| Crystal | Space group | System | Functional | Electronic DOS in a window of about ±0.4 eV centered on the Fermi energy [states/eV per atom] |
|---|---|---|---|---|
| C$_{8}$MoSi$_{5}$W$_{2}$ | R3m, No. 160 | N incorporated on the C sublattice (site 7 of 8), 3.12% N | r2SCAN+SOC | 0.322 |